Computed values

Within DFT (PBEsol), PtPdRhZr in No. 47 is found to have a density of states within about 0.2 eV of the Fermi level of 0.747 states/eV per atom, a mean Fermi velocity of 3.379 10⁵ m/s, a shear modulus (Hill average) of 110.1 GPa, a Young's modulus (Hill average) of 284.7 GPa, a Poisson's ratio (Hill average) of 0.292 and a longitudinal speed of sound in a polycrystal of 5.309 km/s.

Within PET-OMat-S (machine-learned potential), ordered Ge$_{0.2}$Si$_{0.8}$C in No. 44 is found to have a formation energy of -0.14 eV per atom.

Within HSE06 hybrid DFT, CuZnBa$_{4}$O$_{6}$ in No. 12 is found to have a formation energy of -2.08 eV per atom.

Within DFT-LDA, GaTa$_{2}$ in No. 194 is found to have a volume of 16.1 Å³ per atom.

Ba$_{2}$SeF$_{2}$ in No. 139 was studied in DFT-LDA, where its volume equals 23.0 Å³ per atom.

TlK$_{2}$Cl$_{3}$ in No. 71 (+1% biaxial strain in the (100) plane) was studied in HSE06 hybrid DFT, where its calculated band gap equals 4.91 eV.

Within DFT (PBEsol), WVNb in No. 164 (+1.8% shear strain between [0001] and [1-100]) (remark: without LO-TO splitting) is found to have a highest zone-center phonon frequency of 274 cm⁻¹.

Within r2SCAN meta-GGA, In$_{3}$Ru in No. 136 (-1.2% biaxial strain in the (110) plane) (remark: without LO-TO splitting) is found to have a highest zone-center phonon frequency of 259 cm⁻¹.

Within DFT-LDA, Au$_{2}$Ni$_{4}$MnMgN$_{2}$ in No. 139 (remark: not the ground state) is found to have a density of states within about 0.2 eV of the Fermi level of 0.594 states/eV per atom, a spin polarisation near the Fermi level of -6.66 % and a largest spin moment on one atom of 3.132 μB.

CaIr$_{2}$SiSn in No. 107 was studied in DFT (PBEsol) (remark: without LO-TO splitting), where its highest zone-center phonon frequency equals 390 cm⁻¹.

Within r2SCAN meta-GGA, ordered Mg$_{0.25}$Hg$_{0.75}$Se$_{0.25}$Te$_{0.75}$ in No. 160 is found to have a volume of 33.3 Å³ per atom.

Within PBEsol+DMFT, AlRh$_{2}$Li in No. 225 is found to have a largest lasting moment of a d shell in the paramagnet of 0.059 μB, a largest instantaneous moment of a d shell of 1.110 μB and a mass enhancement of the quasiparticles of 1.122.